Simulation summary

Q: What does DFT (r2SCAN) give for Sn3Nb2Zr3 (P6_3/mcm, #193)?
A: The absorption cross section per unit volume of a small sphere in water from 400 to 700 nm is 14 μm²/μm³ and the absorption cross section per unit volume of a small sphere in water from 700 to 1350 nm is 4.2 μm²/μm³.

Task: estimate the DFT (r2SCAN) result for AlPtNb6 (Pm-3, #200).
Answer: absorption cross section per unit volume of a small sphere in water from 400 to 700 nm 11 μm²/μm³ and absorption cross section per unit volume of a small sphere in water from 700 to 1350 nm 2.8 μm²/μm³

Q: What does DFT (r2SCAN) give for Al4Zn2Hf3 (C2/m, #12)?
A: The absorption cross section per unit volume of a small sphere in water from 400 to 700 nm is 11 μm²/μm³ and the absorption cross section per unit volume of a small sphere in water from 700 to 1350 nm is 5.6 μm²/μm³.

Task: estimate the DFT (r2SCAN) result for Al8Pd4Y (I4/mmm, #139).
Answer: absorption cross section per unit volume of a small sphere in water from 400 to 700 nm 15 μm²/μm³ and absorption cross section per unit volume of a small sphere in water from 700 to 1350 nm 5.0 μm²/μm³

Task: estimate the DFT (r2SCAN) result for RhTi4N2 (Cmcm, #63).
Answer: absorption cross section per unit volume of a small sphere in water from 400 to 700 nm 15 μm²/μm³ and absorption cross section per unit volume of a small sphere in water from 700 to 1350 nm 4.0 μm²/μm³

Q: What does DFT (r2SCAN) give for Ag6ZrHf (Pmm2, #25)?
A: The absorption cross section per unit volume of a small sphere in water from 400 to 700 nm is 21 μm²/μm³ and the absorption cross section per unit volume of a small sphere in water from 700 to 1350 nm is 5.5 μm²/μm³.

Task: estimate the DFT (r2SCAN) result for Au2Pd3Ca8 (Cmmm, #65).
Answer: absorption cross section per unit volume of a small sphere in water from 400 to 700 nm 48 μm²/μm³ and absorption cross section per unit volume of a small sphere in water from 700 to 1350 nm 5.2 μm²/μm³

Q: What does DFT (r2SCAN) give for PaNiCaS4 (P2_1/m, #11)?
A: The absorption cross section per unit volume of a small sphere in water from 400 to 700 nm is 16 μm²/μm³ and the absorption cross section per unit volume of a small sphere in water from 700 to 1350 nm is 5.8 μm²/μm³.

Q: What does DFT (r2SCAN) give for SnZr3O (Cmcm, #63)?
A: The absorption cross section per unit volume of a small sphere in water from 400 to 700 nm is 16 μm²/μm³ and the absorption cross section per unit volume of a small sphere in water from 700 to 1350 nm is 5.8 μm²/μm³.

Q: What does DFT (r2SCAN) give for Ga12NiY4 (Im-3m, #229)?
A: The absorption cross section per unit volume of a small sphere in water from 400 to 700 nm is 10 μm²/μm³ and the absorption cross section per unit volume of a small sphere in water from 700 to 1350 nm is 3.5 μm²/μm³.

Q: What does DFT (r2SCAN) give for Mg2RhIn3 (P63/mmc)?
A: The absorption cross section per unit volume of a small sphere in water from 400 to 700 nm is 13 μm²/μm³ and the absorption cross section per unit volume of a small sphere in water from 700 to 1350 nm is 4.8 μm²/μm³.

Q: What does DFT (r2SCAN) give for Ir3SmB2 (P6/mmm, #191)?
A: The absorption cross section per unit volume of a small sphere in water from 400 to 700 nm is 14 μm²/μm³ and the absorption cross section per unit volume of a small sphere in water from 700 to 1350 nm is 4.8 μm²/μm³.

Q: What does DFT (r2SCAN) give for SrPdZn (P63/mmc)?
A: The absorption cross section per unit volume of a small sphere in water from 400 to 700 nm is 27 μm²/μm³ and the absorption cross section per unit volume of a small sphere in water from 700 to 1350 nm is 9.9 μm²/μm³.

Q: What does DFT (r2SCAN) give for In3ZnPt4Sr2 (P-4m2, #115)?
A: The absorption cross section per unit volume of a small sphere in water from 400 to 700 nm is 27 μm²/μm³ and the absorption cross section per unit volume of a small sphere in water from 700 to 1350 nm is 5.2 μm²/μm³.

Q: What does DFT (r2SCAN) give for Zn5Ge (Cmmm, #65)?
A: The absorption cross section per unit volume of a small sphere in water from 400 to 700 nm is 4.6 μm²/μm³ and the absorption cross section per unit volume of a small sphere in water from 700 to 1350 nm is 1.2 μm²/μm³.

Task: estimate the DFT (r2SCAN) result for Ca2Cu3Ga4Al (P-4m2).
Answer: absorption cross section per unit volume of a small sphere in water from 400 to 700 nm 24 μm²/μm³ and absorption cross section per unit volume of a small sphere in water from 700 to 1350 nm 4.7 μm²/μm³

Q: What does DFT (r2SCAN) give for La2Nb3Si4 (P21/c)?
A: The absorption cross section per unit volume of a small sphere in water from 400 to 700 nm is 13 μm²/μm³ and the absorption cross section per unit volume of a small sphere in water from 700 to 1350 nm is 4.9 μm²/μm³.

Q: What does DFT (r2SCAN) give for AlZn2Ta (P4/mmm, #123)?
A: The absorption cross section per unit volume of a small sphere in water from 400 to 700 nm is 12 μm²/μm³ and the absorption cross section per unit volume of a small sphere in water from 700 to 1350 nm is 8.2 μm²/μm³.

Task: estimate the DFT (r2SCAN) result for SnFe4Hf (F-43m, #216).
Answer: absorption cross section per unit volume of a small sphere in water from 400 to 700 nm 13 μm²/μm³ and absorption cross section per unit volume of a small sphere in water from 700 to 1350 nm 3.5 μm²/μm³

Q: What does DFT (r2SCAN) give for Sn3PtSc3 (C2/m, #12)?
A: The absorption cross section per unit volume of a small sphere in water from 400 to 700 nm is 14 μm²/μm³ and the absorption cross section per unit volume of a small sphere in water from 700 to 1350 nm is 6.5 μm²/μm³.

Q: What does DFT (r2SCAN) give for AuPd3La2Sb4 (P-4m2, #115)?
A: The absorption cross section per unit volume of a small sphere in water from 400 to 700 nm is 17 μm²/μm³ and the absorption cross section per unit volume of a small sphere in water from 700 to 1350 nm is 7.0 μm²/μm³.

Task: estimate the r²SCAN+rVV10 result for Bi2AuAs (R-3m, #166).
Answer: absorption cross section per unit volume of a small sphere in water from 400 to 700 nm 4.9 μm²/μm³ and absorption cross section per unit volume of a small sphere in water from 700 to 1350 nm 1.2 μm²/μm³

Task: estimate the DFT (r2SCAN) result for Mo4W3Nb4 (C2/m, #12).
Answer: absorption cross section per unit volume of a small sphere in water from 400 to 700 nm 11 μm²/μm³ and absorption cross section per unit volume of a small sphere in water from 700 to 1350 nm 3.8 μm²/μm³

Q: What does DFT (r2SCAN) give for Ir3Si (I4/mcm, #140)?
A: The absorption cross section per unit volume of a small sphere in water from 400 to 700 nm is 7.4 μm²/μm³ and the absorption cross section per unit volume of a small sphere in water from 700 to 1350 nm is 3.2 μm²/μm³.

Q: What does DFT (r2SCAN) give for Ir3YB2 (P6/mmm, #191)?
A: The absorption cross section per unit volume of a small sphere in water from 400 to 700 nm is 15 μm²/μm³ and the absorption cross section per unit volume of a small sphere in water from 700 to 1350 nm is 4.7 μm²/μm³.

Q: What does DFT (r2SCAN) give for NbZr3 (Cmcm, #63)?
A: The absorption cross section per unit volume of a small sphere in water from 400 to 700 nm is 12 μm²/μm³ and the absorption cross section per unit volume of a small sphere in water from 700 to 1350 nm is 3.4 μm²/μm³.

Q: What does DFT (r2SCAN) give for Pt5Mg (Cmmm, #65)?
A: The absorption cross section per unit volume of a small sphere in water from 400 to 700 nm is 12 μm²/μm³ and the absorption cross section per unit volume of a small sphere in water from 700 to 1350 nm is 2.8 μm²/μm³.

Task: estimate the DFT (r2SCAN) result for Sc8Ru2Au (Imm2).
Answer: absorption cross section per unit volume of a small sphere in water from 400 to 700 nm 13 μm²/μm³ and absorption cross section per unit volume of a small sphere in water from 700 to 1350 nm 4.1 μm²/μm³

Task: estimate the DFT (r2SCAN) result for Ga4Au3Sr2Si (P-4m2, #115).
Answer: absorption cross section per unit volume of a small sphere in water from 400 to 700 nm 21 μm²/μm³ and absorption cross section per unit volume of a small sphere in water from 700 to 1350 nm 4.4 μm²/μm³

Q: What does DFT (r2SCAN) give for In2GaF8 (C2/m)?
A: The absorption cross section per unit volume of a small sphere in water from 400 to 700 nm is 1.9 μm²/μm³ and the absorption cross section per unit volume of a small sphere in water from 700 to 1350 nm is 43 μm²/μm³.

Task: estimate the r²SCAN+rVV10 result for Bi2LaLi (P4/nmm, #129).
Answer: absorption cross section per unit volume of a small sphere in water from 400 to 700 nm 13 μm²/μm³ and absorption cross section per unit volume of a small sphere in water from 700 to 1350 nm 9.3 μm²/μm³

Q: What does DFT (r2SCAN) give for CuRh5Mg6 (Immm, #71)?
A: The absorption cross section per unit volume of a small sphere in water from 400 to 700 nm is 23 μm²/μm³ and the absorption cross section per unit volume of a small sphere in water from 700 to 1350 nm is 5.7 μm²/μm³.